Computed values

Compound	Case	Method	Remark	Result
Al at the Σ11 (113)[1-10] symmetric tilt grain boundary in fcc Ir	one solute atom per 0.86 nm²	r2SCAN meta-GGA	only its sign was checked against measurements	change in ideal work of separation per segregant atom, Rice-Wang thermodynamic model, segregant remaining at its as-fractured site (negative if embrittling) -0.25 eV; ΔW_sep (solute at its as-cleaved surface site) -0.05 J/m^2
bcc W Σ5 (210)[001] symmetrical tilt grain boundary with H impurity	one solute atom per 0.90 nm²	RPBE	only its sign in r2SCAN was checked against measurements	change in ideal work of separation per segregant atom, Rice-Wang thermodynamic model, segregant remaining at its as-fractured site (negative if embrittling) -0.65 eV
O solute at the Σ13 (510)/[001] symmetrical tilt grain boundary of bcc Mo	one solute atom per 0.76 nm²	RPBE	only its sign in r2SCAN was checked against measurements	Rice-Wang strengthening energy per solute atom (positive = strengthening, negative = embrittling), solute in its most stable site on either fracture surface -1.75 eV
Ge at the Mo(001)/TiN(001) coincidence interface	one solute atom per 0.79 nm², matched at 8:9 surface cells, rotated by 45°, TiN strained by -0.7% and -0.7%	RPBE	the same calculation in r2SCAN missed its lab check; an idealized interface, with no sites tried inside the TiN	Rice-Wang strengthening energy per solute atom (positive = strengthening, negative = embrittling), solute remaining on the TiN surface 2.19 eV
B on the Si site at the (114)[11̄0] symmetric tilt grain boundary in C11b MoSi₂	one solute atom per 0.81 nm²	r2SCAN meta-GGA	not checked against measurements; the host has moments that may be an artifact; the fracture surfaces are metastable	Rice-Wang strengthening energy per solute atom (positive = strengthening, negative = embrittling), solute in its most stable site on either fracture surface 0.26 eV; change in ideal work of separation per area, solute in its most stable free-surface site on either side 0.05 J/m^2; segregation energy at the free surface for the solute in its preferred site on either fracture surface, zero at a substitutional site in bulk MoSi₂ (negative = segregates) -1.28 eV
Mn at the Σ9 (111)/(-1-15)[1-10] asymmetric tilt grain boundary in fcc Cu	one solute atom per 1.00 nm²	r2SCAN meta-GGA	only its sign was checked against measurements	Rice-Wang strengthening energy per solute atom (positive = strengthening, negative = embrittling), solute in its most stable site on either fracture surface 0.04 eV; change in ideal work of separation per area, solute in its most stable free-surface site on either side 0.01 J/m^2
S_Ru substitutional defect at the Σ7 (321)[1̄11] symmetric tilt GB in RuAl (CsCl type)	one solute atom per 1.00 nm²	RPBE	not checked against measurements	Rice-Wang strengthening energy per solute atom (positive = strengthening, negative = embrittling), solute in its most stable site on either fracture surface -2.01 eV
Ti_Ni at the (110) twin boundary of MnP-type NiSi	one solute atom per 0.68 nm²	DFT (PBEsol)	not checked against measurements; the fracture surfaces are metastable	Rice-Wang strengthening energy per solute atom (positive = strengthening, negative = embrittling), solute in its most stable site on either fracture surface -0.69 eV
B substituting for Si at the Σ9 (221)[1-10] symmetric tilt grain boundary in fluorite CoSi2	one solute atom per 1.27 nm²	DFT (PBEsol)	not checked against measurements	change in ideal work of separation per segregant atom, Rice-Wang thermodynamic model, segregant remaining at its as-fractured site (negative if embrittling) 0.77 eV
Ti solute atom at the Σ3 (111) symmetric tilt grain boundary about [11̄0] in fcc Al	one solute atom per 0.83 nm²	r2SCAN meta-GGA	only its sign was checked against measurements; may depend on the cell's size	change in ideal work of separation per segregant atom, Rice-Wang thermodynamic model, segregant remaining at its as-fractured site (negative if embrittling) 0.43 eV; ΔW_sep (solute at its as-cleaved surface site) 0.08 J/m^2
interstitial O at the tetragonal WSi₂(110)/N-terminated TiN(111) interface	one solute atom per 0.71 nm², matched at 4:9 surface cells, rotated by 0.2°, TiN strained by 1.2% and 0.4%	r2SCAN meta-GGA	this method missed its lab check; an idealized interface, with no sites tried inside the TiN	Rice-Wang strengthening energy per solute atom (positive = strengthening, negative = embrittling), solute remaining on the WSi₂ surface -1.71 eV; change in interfacial work of separation ΔW_sep per area, solute on the WSi₂ side after fracture -0.39 J/m^2
interstitial F at the Si-terminated CoSi₂(111)/Ru(0001) coincidence interface	one solute atom per 0.86 nm², matched at 7:13 surface cells, rotated by 5.2°, Ru strained by 2% and 2%	DFT (PBEsol)	the same calculation in r2SCAN missed its lab check; an idealized interface, with no sites tried inside the Ru; the conductor would break within itself first	Rice-Wang strengthening energy per solute atom (positive = strengthening, negative = embrittling), solute remaining on the CoSi₂ surface -3.16 eV
Al at the Mo(110)/α-quartz SiO₂(0001) coincidence interface with O-terminated SiO₂	one solute atom per 1.19 nm², matched at 17:6 surface cells, rotated by 4.7°, SiO2 strained by -0.9% and -4.3%	r2SCAN meta-GGA	this method missed its lab check; an idealized interface, with no sites tried inside the SiO2; the partner has distorted; the conductor would break within itself first; the fracture surfaces are metastable; the bare oxygen-rich face may have a lower form	Δ(2γ_int) per solute atom in the Rice-Wang model, solute on the Mo fracture surface (negative = embrittling) -0.23 eV; segregation-induced change in ideal work of fracture per unit area, solute ending up on the Mo fracture surface -0.03 J/m^2
S substitution for Al at the coincidence-lattice interface between Al₃Sc(111) and O-terminated α-quartz SiO₂(0001)	one solute atom per 0.87 nm², matched at 3:4 surface cells, rotated by 30°, SiO2 strained by 1.7% and 1.7%	DFT (PBEsol)	the same calculation in r2SCAN missed its lab check; an idealized interface, with no sites tried inside the SiO2; the partner has distorted; a lower structure may exist; the conductor would break within itself first; the fracture surfaces are metastable; the bare oxygen-rich face may have a lower form	Rice-Wang strengthening energy per solute atom (positive = strengthening, negative = embrittling), solute remaining on the Al₃Sc surface -0.17 eV
NiAl (CsCl prototype), Σ5 (310)[001] symmetric tilt GB, Cl on Al site	areal solute density 1/0.78 nm⁻²	RPBE	not checked against measurements; a lower, rearranged form isn't counted	Rice-Wang strengthening energy per solute atom (positive = strengthening, negative = embrittling), solute in its most stable site on either fracture surface -3.15 eV
F at the Ir(111)/Ti(0001) coincidence interface	one solute atom per 1.02 nm², matched at 16:13 surface cells, rotated by 13.9°, Ti strained by 2.7% and 2.7%	DFT (PBEsol)	the same calculation in r2SCAN missed its lab check; an idealized interface, with no sites tried inside the Ti; the interface's composition is only metastable; a lower structure may exist; a lower, rearranged form isn't counted; the conductor would break within itself first	Δ(2γ_int) per solute atom in the Rice-Wang model, solute on the Ti fracture surface (negative = embrittling) -2.07 eV
RuAl(110)/3C-SiC(111) CSL heterointerface (Si-terminated SiC) with interstitial H	one solute atom per 1.64 nm², matched at 13:20 surface cells, rotated by 16.1°, SiC strained by 0.8% and -1.3%	RPBE	the same calculation in r2SCAN missed its lab check; an idealized interface, with no sites tried inside the SiC	Rice-Wang strengthening energy per solute atom (positive = strengthening, negative = embrittling), solute remaining on the RuAl surface -0.37 eV
Cl substituting for Rh at the Σ3 (112)[1-10] symmetric tilt grain boundary in CsCl-type RhAl	one solute atom per 0.87 nm²	RPBE	not checked against measurements	Rice-Wang strengthening energy per solute atom (positive = strengthening, negative = embrittling), solute in its most stable site on either fracture surface -4.40 eV
Zn on the Sc sublattice at the Σ5 (210)[001] symmetric tilt GB of Cu3Au-type Al₃Sc	one solute atom per 1.12 nm²	r2SCAN meta-GGA	not checked against measurements	Rice-Wang strengthening energy per solute atom (positive = strengthening, negative = embrittling), solute in its most stable site on either fracture surface -0.05 eV; change in ideal work of separation per area, solute in its most stable free-surface site on either side -0.01 J/m^2; segregation energy at the free surface for the solute in its preferred site on either fracture surface, zero at a substitutional site in bulk Al₃Sc (negative = segregates) -1.04 eV
interstitial O at the coincidence interface of B20 CoSi(001) with Ru(0001)	one solute atom per 0.96 nm², matched at 5:15 surface cells, rotated by 11.6°, Ru strained by 2.5% and -1.4%	DFT (PBEsol)	the same calculation in r2SCAN missed its lab check; an idealized interface, with no sites tried inside the Ru; the interface was relaxed in a higher electronic state; the conductor would break within itself first	Δ(2γ_int) per solute atom in the Rice-Wang model, solute on the Ru fracture surface (negative = embrittling) -2.49 eV
Ti segregant at the N-terminated Mo(110)/WC-type TaN(0001) coincidence interface	one solute atom per 1.05 nm², matched at 15:14 surface cells, rotated by 0.4°, TaN strained by 1.4% and -0.7%	RPBE	the same calculation in r2SCAN missed its lab check; an idealized interface, with no sites tried inside the TaN; the fracture surfaces are metastable	Rice-Wang strengthening energy per solute atom (positive = strengthening, negative = embrittling), solute remaining on the TaN surface -1.96 eV
B substituting for Si at the metastable form of the coincidence interface of tetragonal MoSi2(110) with O-terminated α-quartz SiO2(0001)	one solute atom per 1.59 nm², matched at 9:7 surface cells, rotated by 19°, SiO2 strained by 4.4% and 4%	DFT (PBEsol)	the same calculation in r2SCAN missed its lab check; an idealized interface, with no sites tried inside the SiO2; the partner has distorted; the clean interface may be only metastable; a lower, rearranged form isn't counted; the conductor would break within itself first; the fracture surfaces are metastable; the bare oxygen-rich face may have a lower form	Rice-Wang strengthening energy per solute atom (positive = strengthening, negative = embrittling), solute remaining on the MoSi₂ surface -0.08 eV
tungsten segregated at the Ru(0001)∥N-terminated WC-type TaN(0001) coincidence interface	one solute atom per 1.01 nm², matched at 16:13 surface cells, rotated by 13.9°, TaN strained by 2.2% and 2.2%	DFT (PBEsol)	the same calculation in r2SCAN missed its lab check; an idealized interface, with no sites tried inside the TaN; the fracture surfaces are metastable	Δ(2γ_int) per solute atom in the Rice-Wang model, solute on the Ru fracture surface (negative = embrittling) 0.41 eV
C54 TiSi₂ with C substituted on Si sites at the (101) twin boundary	one solute atom per 0.80 nm², with a the shortest axis and c the longest	r2SCAN meta-GGA	not checked against measurements; the host has moments that may be an artifact	Rice-Wang strengthening energy per solute atom (positive = strengthening, negative = embrittling), solute in its most stable site on either fracture surface -1.00 eV; change in ideal work of separation per area, solute in its most stable free-surface site on either side -0.20 J/m^2; segregation energy at the free surface for the solute in its preferred site on either fracture surface, zero at a substitutional site in bulk TiSi₂ (negative = segregates) -2.58 eV